Calculated properties

Task: estimate the PET-OMat-S (machine-learned potential) result for Ag3Co (space group I4/mmm) (remark: not the ground state).
Answer: formation energy 0.33 eV/atom